DFT results

formula	system	functional	remark	molecular adsorption energy (negative if bound) [eV]
bare Ru(0001)	trichloro(cyclopentadienyl)hafnium adsorbed, 1.01 nm² cell	optB88-vdW//r²SCAN+rVV10	not checked against measurements; the adsorbed molecule has a nearly broken bond	-2.87